DFT results

[Fe(C6H4O2)(H2O)4]^+ + C6H4O2^2- = [Fe(C6H4O2)2(H2O)2]^- + 2 H2O (aqueous) (ligand, in any protonation state: catecholate) was studied in PBE0-D3(BJ)/SMD//B3LYP-D4 with no outer waters (remark: the same calculation in ωB97M-V/SMD missed its lab check; the method's mean absolute error on like measurements is 8.8 log units; a ligand is largely a radical, so the oxidation state is only formal), where its log10 of the binding constant at 25 °C equals 28.8.
the solution-phase equilibrium C6H4O2²⁻ + [Sr(H2O)9]²⁺ ⇌ [Sr(C6H4O2)(H2O)6]⁰ + 3 H2O (solvent: water) (ligand, in any protonation state: catecholate) was studied in r2SCAN-D4/SMD//B3LYP-D4 with no outer waters (remark: the same calculation in ωB97M-V/SMD missed its lab check; the method's mean absolute error on like measurements is 8.8 log units), where its log10 of the binding constant at 25 °C equals 13.1.
Within r2SCAN-D4/SMD//B3LYP-D4 with 12 explicit outer waters, the ligand substitution [Cd(H2O)7]²⁺ + C2H7NO ⇄ [Cd(C2H7NO)(H2O)4]²⁺ + 3 H2O in aqueous medium (ligand, in any protonation state: ethanolamine) (remark: the same calculation in ωB97M-V/SMD missed its lab check; the method's mean absolute error on like measurements is 1.9 log units) is found to have a log10 of the binding constant at 25 °C of 4.8.
Within DLPNO-CCSD(T)/CBS//B3LYP-D4 plus ωB97M-V/SMD solvation with no outer waters, the aqueous equilibrium [Cu(H2O)4]⁺ + HS⁻ ⇌ [Cu(HS)(H2O)] + 3 H2O (ligand, in any protonation state: sulfide) (remark: the same calculation in ωB97M-V/SMD missed its lab check; the method's mean absolute error on like measurements is 9.5 log units) is found to have a log10 of the binding constant at 25 °C of 24.2.
[Ga(H2O)6]³⁺ + C2H3N ⇌ [Ga(C2H3N)(H2O)5]³⁺ + H2O in water (ligand, in any protonation state: acetonitrile) was studied in ωB97M-V/C-PCM//B3LYP-D4 with no outer waters (remark: the same calculation in ωB97M-V/SMD missed its lab check), where its log10 of the binding constant at 25 °C equals -1.7.
the complexation reaction [Bi(H2O)8]³⁺ + C2O4²⁻ = [Bi(C2O4)(H2O)6]⁺ + 2 H2O in water (ligand, in any protonation state: oxalate) was studied in r2SCAN-D4/SMD//B3LYP-D4 with no outer waters (remark: the same calculation in ωB97M-V/SMD missed its lab check; the method's mean absolute error on like measurements is 8.8 log units), where its log10 of the binding constant at 25 °C equals 19.9.
the reaction [Sc(H2O)7]³⁺ + C5H7O2⁻ ⇌ [Sc(C5H7O2)(H2O)5]²⁺ + 2 H2O in aqueous solution (ligand, in any protonation state: acetylacetonate) was studied in ωB97M-V/SMD//B3LYP-D4 with no outer waters (remark: this method missed its lab check; the method's mean absolute error on like measurements is 8.1 log units), where its log10 of the binding constant at 25 °C equals 21.3 and its standard Gibbs energy of reaction at 25 °C equals -121.8 kJ/mol.
Within LC-ωPBE-D3(BJ)/SMD//B3LYP-D4 with no outer waters, the aqueous equilibrium [Ba(H2O)9]²⁺ + HPO4²⁻ ⇌ [Ba(HPO4)(H2O)8] + H2O (ligand, in any protonation state: phosphate) (remark: the same calculation in ωB97M-V/SMD missed its lab check; the method's mean absolute error on like measurements is 8.8 log units) is found to have a log10 of the binding constant at 25 °C of 6.2.
the aqueous equilibrium [Ga(H2O)6]³⁺ + C2H2N3⁻ ⇌ [Ga(C2H3N3)(OH)(H2O)4]²⁺ + H2O (ligand, in any protonation state: 1,2,4-triazole) was studied in ωB97M-V/SMD//B3LYP-D4 with 12 explicit outer waters (remark: this method missed its lab check; the method's mean absolute error on like measurements is 1.8 log units), where its log10 of the binding constant at 25 °C equals 8.5 and its standard Gibbs energy of reaction at 25 °C equals -48.8 kJ/mol.
Within PBE0-D3(BJ)/SMD//B3LYP-D4 with no outer waters, [Al(H2O)6]³⁺ + C3H6NO2⁻ ⇌ [Al(C3H7NO2)(OH)(H2O)4]²⁺ + H2O in water (ligand, in any protonation state: β-alaninate) (remark: the same calculation in ωB97M-V/SMD missed its lab check; the method's mean absolute error on like measurements is 8.8 log units) is found to have a log10 of the binding constant at 25 °C of 22.9.
Within ωB97M-V/SMD//B3LYP-D4 with no outer waters, [Co(H2O)6]³⁺ + H2PO4⁻ ⇌ [Co(H2PO4)(H2O)5]²⁺ + H2O in water (ligand, in any protonation state: phosphate) (remark: this method missed its lab check; the method's mean absolute error on like measurements is 8.1 log units) is found to have a log10 of the binding constant at 25 °C of 12.2 and a standard Gibbs energy of reaction at 25 °C of -69.7 kJ/mol.
[Ga(C3H4N2)(H2O)5]³⁺ + C3H4N2 ⇌ [Ga(C3H4N2)2(H2O)4]³⁺ + H2O in water (ligand, in any protonation state: imidazole) was studied in PBE0-D3(BJ)/SMD//B3LYP-D4 with no outer waters (remark: the same calculation in ωB97M-V/SMD missed its lab check; the method's mean absolute error on like measurements is 8.8 log units), where its log10 of the binding constant at 25 °C equals 5.8.
Within PBE0-D3(BJ)/SMD//B3LYP-D4 with no outer waters, the aqueous equilibrium [Co(H2O)6]³⁺ + C3H3N2⁻ ⇌ [Co(C3H4N2)(OH)(H2O)4]²⁺ + H2O (ligand, in any protonation state: pyrazole) (remark: the same calculation in ωB97M-V/SMD missed its lab check; the method's mean absolute error on like measurements is 8.8 log units) is found to have a log10 of the binding constant at 25 °C of 34.4.
the reaction of aqueous [Sr(H2O)9]2+ with Cl- to form [SrCl(H2O)7]+ and 2 H2O was studied in LC-ωPBE-D3(BJ)/SMD//B3LYP-D4 with no outer waters (remark: the same calculation in ωB97M-V/SMD missed its lab check; the method's mean absolute error on like measurements is 8.8 log units), where its log10 of the binding constant at 25 °C equals 5.3.
Within ωB97M-V/SMD//B3LYP-D4 with 12 explicit outer waters, the aqueous equilibrium [YF5(H2O)]²⁻ + F⁻ ⇌ [YF6]³⁻ + H2O (remark: this method missed its lab check; the method's mean absolute error on like measurements is 1.8 log units) is found to have a log10 of the binding constant at 25 °C of 1.0 and a standard Gibbs energy of reaction at 25 °C of -5.5 kJ/mol.
the aqueous equilibrium [Ru(H2O)6]³⁺ + C2H3O2⁻ ⇌ [Ru(C2H3O2)(H2O)5]²⁺ + H2O (ligand, in any protonation state: acetate) was studied in ωB97M-V/SMD//B3LYP-D4 with no outer waters (remark: this method missed its lab check; the method's mean absolute error on like measurements is 8.1 log units), where its log10 of the binding constant at 25 °C equals 16.5 and its standard Gibbs energy of reaction at 25 °C equals -94.1 kJ/mol.